First-principles data

At the Boltzmann equation in r2SCAN level, CaGeO3 perovskite (space group Pnma) shows a share of the lattice thermal conductivity that is tunnelling between modes at 300 K by the Boltzmann equation in r2SCAN of 9.28 %, a ratio of the best direction's lattice thermal conductivity to the worst's at 300 K by the Boltzmann equation in r2SCAN of 1.11, a lattice thermal conductivity in r2SCAN at 300 K in the worst direction of 8.40 W/(m K), a mean width of the phonons, as a share of their frequency, at 300 K by the Boltzmann equation in r2SCAN of 2.06 % and a mean lattice thermal conductivity at 300 K by the Boltzmann equation in r2SCAN of 8.84 W/(m K).
At the r2SCAN+U+rVV10 level, Na2Ni3O7 (space group P-1) shows a shear modulus of 43 GPa and a Young's modulus of 113 GPa.